Calculated properties

Calculations on a gallium-on-silicon substitution next to a hydrogen interstitial in 4H-SiC (P63mc) (4H polytype, charge -1, spin 1/2, on the quasi-cubic site of Si, about Cs symmetry, nucleus: Ga with 4 C at 1.99 to 2.01 Å, part of the defect, 2.42 Å from the atom with the most spin) with HSE06 (remark: this charge is never the stable one) yield a quadrupole coupling eQVzz/h of ⁶⁹Ga of -3.55 MHz, a field-gradient asymmetry η of 0.48, a net spin on the atom (in its Voronoi cell) of 0.008 electrons, a net s spin on the atom (in its PAW sphere) of 0.004 electrons and a net p spin on the atom (in its PAW sphere) of 0.005 electrons. Calculations on an O atom (in C6H15O3Si; bonded to C and Si; one of 3 alike) of reacted Si(OEt)4 (split into C6H15FO3Si (with F from the slab, with no bond to the surface) and C2H5O (on Si)) on Si(100)-(2×1), with one F on each dimer atom (coverage 0.85 per nm²) with HSE06 ΔSCF on r2SCAN+rVV10 geometries (remark: not checked against measurements; other products may be lower) yield a core-level O 1s binding-energy shift (relative to O bonded to C and Si in gaseous Si(OEt)4) of 0.08 eV. With ωB97M-V/C-PCM//B3LYP-D4, we obtain for the aqueous cleavage of the Si-O bond of Si(NH2)(OH)2-OSiH3 (a cluster model of silicon oxynitride) by OH⁻ with N(CH3)4⁺ (3 further explicit waters, etchant at 1 mol/L, its parts already together, associative path) (remark: this method missed its lab check; the change with temperature is unreliable) a log10 of the Eyring rate per bond in s⁻¹ (80 °C, 1 mol/L of preassociated etchant) of 5.8. Calculations on Al(N(CH3)2) adsorbed on Al/Cu-terminated θ-CuAl2(101) with rev-vdW-DF2 yield a shortest bond from adsorbate Al to surface Cu of 2.41 Å, a shortest bond from adsorbate Al to surface Al of 2.67 Å, a shortest bond from adsorbate N to surface Al of 2.06 Å, a Al-N bond length within the adsorbate of 1.95 Å and a C-N bond length within the adsorbate of 1.49 Å. Calculations on a titanium-on-hafnium substitution next to a missing oxygen atom in ferroelectric orthorhombic HfO2 (charge -1, spin 1/2, on the O site with 4 Hf at a mean 2.18 Å, about C1 symmetry, nucleus: Hf with 6 O at 2.05 to 2.22 Å, 3.35 Å from the atom with the most spin, mean of 2 alike) with r2SCAN on HSE06 geometries (remark: the electron may be partly the host's own) yield a net spin on the atom (in its Voronoi cell) of -0.008 electrons. With ωB97X-D3(BJ), we obtain for the gas-phase oxidative-addition TS for RhCl(PF3) + HF → RhHClF(PF3) (on the singlet potential energy surface) a magnitude of the imaginary frequency of 1088 cm-1 and a total Hirshfeld charge on the first reactant's atoms of 0.19 e. Calculations on the removal of one surface atom as AuF(g) on initially unpassivated gold (100) surface with fluorine adsorbed to an areal density of 17.8 atoms/nm² (1.34 nm² slab cell) with rev-vdW-DF2//r2SCAN+rVV10 (remark: not checked against measurements; a rebuilt layer, which a real surface needn't reach; an upper bound) yield a removal energy (at the easiest site found, with any ligands taken from the surface) of 2.55 eV. With r²SCAN, we obtain for an O atom (bonded to 2 Ga and 1 Zn; 1.84 Å from the defect) at an O vacancy (charge +2; the missing O was bonded to 1 Ga and 3 Zn; nearest metals Zn at 2.2 Å, Ga at 2.2 Å, Zn at 2.2 Å, Zn at 2.6 Å and Ga at 3.2 Å) in a-InGaZnO (In:Ga:Zn = 2:1:3) (remark: such values missed their lab check; a learned potential made the glass; includes a lasting rearrangement of the glass) a quadrupole coupling C_Q of ¹⁷O of 4.45 MHz and a field-gradient asymmetry η of 0.54. With harmonic transition-state theory on optB88-vdW//rev-vdW-DF2, we obtain for the reaction CH3CH2OH* → CH3CH2O* + H* on Ir(111) precovered with 1.9 (EtCp) per nm² (1.61 nm² cell) (remark: the same calculation in rev-vdW-DF2 missed its lab check on clean surfaces' barriers) a log10 of the forward rate constant in s⁻¹ (200 °C) of 5.0, a log10 of the forward rate constant in s⁻¹ (300 °C) of 6.1, a log10 of the forward rate constant in s⁻¹ (400 °C) of 6.9 and a log10 of the backward rate constant in s⁻¹ (300 °C, per site at unit coverages) of 8.6. Calculations on an yttrium-on-gallium substitution in ordered Ga0.875Al0.125As (F-43m) (ordered alloy, 24g Wyckoff site, 4-fold As coordination, average bond length 2.46 Å) with DD-RSH-CAM yield an only stable charge of 0.00 e. With r2SCAN with half a core hole, we obtain for an O atom (neighbours Zn at 1.93 Å (which has 4 O), Zn at 1.98 Å (4 O), Zn at 1.99 Å (4 O), Zn at 2.00 Å (4 O)) in a-InGaZnO (In:Ga:Zn = 1:3:2) (no defects, quench #7, broadening = 1 eV, energy calibrated to expt. ZnO peak) (remark: such values missed their lab check; a learned potential made the glass) an onset of the O K-edge absorption (where the cross-section reaches 0.25 Mb) of 532.29 eV, a centroid of the O K-edge absorption (over 528 to 548 eV) of 538.97 eV, a peak energy of the O K-edge absorption (1st of 2 peaks) of 535.2 eV and a peak energy of the O K-edge absorption (2nd of 2 peaks) of 538.0 eV. With HSE06, we obtain for Zr on Al's site in wurtzite AlN (P63mc) (charge 0, spin 1/2, about Cs symmetry, nucleus: Al with 4 N at 1.87 to 1.92 Å, 3.01 Å from the atom with the most spin) (remark: the isotropic part lacks core polarization) an isotropic ²⁷Al hyperfine coupling a of 27.9 MHz and an axial ²⁷Al hyperfine coupling b (A∥ = a + 2b) of 0.46 MHz. Calculations on cyclo[CCHCHCHCHCH] adsorbed on Ru/Si-terminated CsCl-type RuSi(110) precovered with 14.4 Si per nm² (slab cell with a surface area of 0.97 nm²) with rev-vdW-DF2 (remark: this method missed its lab check on clean surfaces; the surface itself rearranges) yield a formation energy (against CH4(g) and H2(g)) of 6.06 eV and a change in adsorption energy from the clean surface (positive if weaker) of -0.15 eV. With LC-ωPBE-D3(BJ)/SMD//B3LYP-D4 with no outer waters, we obtain for the aqueous conversion of [Hf(C3H4O3)(OH)4]²⁻ (distorted octahedral, singlet, ligand bound by 1 alcohol O and 1 carboxyl O) to [Hf(C3H5O3)(OH)5]²⁻ (octahedral, singlet, ligand bound by 1 carboxyl O, protonated at alcohol O) (balanced by liquid water; ligand, in any protonation state: L-lactate) (remark: not checked against measurements) a standard Gibbs energy change at 25 °C of 32.2 kJ/mol. Calculations on Ga segregated at the Σ5 (310)[001] symmetric tilt grain boundary in fcc Al (segregation site: most compressed Al, boundary area per solute atom = 1.01 nm²) with r²SCAN (remark: this method missed its lab check) yield a segregation energy from a substitutional site in bulk Al (negative if bound) of -0.02 eV. With r²SCAN, we obtain for InP (P63mc) (wurtzite structure, in tension along [2-1-10], other stresses relaxed) a volume change (at 15% tensile strain) of 4.6 %, a volume change (at 17.5% tensile strain) of 4.7 %, a volume change (at 20% tensile strain) of 4.5 %, a volume change (at 22.5% tensile strain) of 4.2 %, a volume change (at 25% tensile strain) of 3.5 % and a volume change (at 27.5% tensile strain) of 2.2 %. Calculations on CeF5(OH)²⁻ (aq) (singlet with an octahedral ligand arrangement) with ωB97M-V/SMD//B3LYP-D4 with 12 explicit outer waters yield a total intrinsic atomic orbital charge on the outer waters of -0.50 e. With r2SCAN on r2SCAN+rVV10 geometries, we obtain for an O atom (bonded to H and P; donating an H bond to O; one of 2 alike) of intact adsorbed BuPO3H2 on Ru(0001), with a quarter layer of O in hcp hollows (2×2) (coverage 0.57 per nm²) a Bader charge of O (ground state) of -1.49 e, a Bader charge of O (with the core hole, counting its charge) of -0.88 e, an adsorbate's gain of Bader electrons with the core hole (which overstates the charge transfer) of 0.27 and a range of the initial-state O 1s shifts over the like atoms (highest less lowest) of 0.08 eV. Calculations on a C atom (in C3H9Si; bonded to 3 H and Si; one of 3 alike) of reacted SiMe3Cl (split into C3H9Si (on O) and Cl (with no bond to the surface)) on amorphous Ta2O5 surface at a coverage of 4.7 OH per nm² (areal coverage of 0.79 per square nanometer) with r2SCAN+rVV10 (remark: one small patch, and a learned potential made the glass; the surface is metastable, as it has a lower form; other products may be lower) yield a bond length C-H of 1.09 Å, a bond length C-Si of 1.86 Å and a height above the adsorbate-free surface's top heavy atom of 0.5 Å. With HSE06 ΔSCF on r2SCAN geometries, we obtain for a Ga atom (with a share of the trapped electrons; neighbours O at 1.86, 1.89 and 1.95 Å; nearest metal In at 2.95 Å; 1.62 Å from the defect) at an O vacancy (charge 0; the missing O was bonded to 2 In and 1 Ga; nearest metals Ga at 1.6 Å, In at 2.0 Å, In at 2.3 Å, In at 3.6 Å and In at 3.7 Å) in amorphous In-Ga oxide (In:Ga = 1:1) (remark: not checked against measurements; a learned potential made the glass) a core-level Ga 2p binding-energy shift (relative to its element's mean in the defect-free film) of -0.43 eV. With r2SCAN+rVV10//rev-vdW-DF2, we obtain for the reaction Ni(CH2CHCH2)2* → Ni(CH2CHCH2)* + CH2CHCH2* on Ni/Si-terminated NiSi(111) precovered with 2.6 N(CH3)2 per nm² (1.16 nm² cell) (remark: the same calculation in rev-vdW-DF2 missed its lab check on clean surfaces' barriers; the layer rearranges into a higher form than its reference, and a lower one may exist; no saddle was found on the path) an energy of the proposed path's top above the adsorbed reactant of 0.34 eV. Calculations on HCO adsorbed on N(CH3)2-precovered Mo(110) with 4.5 N(CH3)2 per nm² (slab cell with a surface area of 1.12 nm²) with rev-vdW-DF2 yield a shortest bond from adsorbate C to surface Mo of 2.12 Å, a shortest bond from adsorbate O to surface Mo of 2.13 Å, a C-H bond length within the adsorbate of 1.11 Å and a C-O bond length within the adsorbate of 1.39 Å. Calculations on OH⁻ attack on the Ge-Ge bond of GeH-Ge in water, at a corner site of a ten-atom Ge cluster capped with H that models a Ge(111) surface (microsolvated by 3 additional H2O, c(etchant) = 1 mol/L, direct path without an adduct) with ωB97M-V/SMD//B3LYP-D4 (remark: this method missed its lab check; ωB97M-V's barriers for Ge and SiGe are far above those from measured etch rates) yield a Gibbs energy barrier at 25 °C (largest rise from the reactants or any minimum reached first) of 126.4 kJ/mol, a log10 of the Eyring rate per bond in s⁻¹ (25 °C, 1 mol/L of etchant) of -9.3 and a log10 of the second-order Eyring rate constant per bond in L mol⁻¹ s⁻¹ (25 °C, dilute limit) of -9.3. With rev-vdW-DF2, we obtain for the reaction Ti(CH2)(CH3)Cp2* → Ti(CH3)Cp2* + CH2* on Si/Ti-terminated Ti5Si3(0001) (remark: this method missed its lab check; a bond is so stretched that an adsorbate may be little more than its pieces; the program warned about an electronic state; an adsorbate's ring lies on the surface, and has nearly left its metal; the barrier may be far too high, as the path may not begin at the reactant's lowest pose) an activation barrier from the adsorbed reactant of 1.02 eV.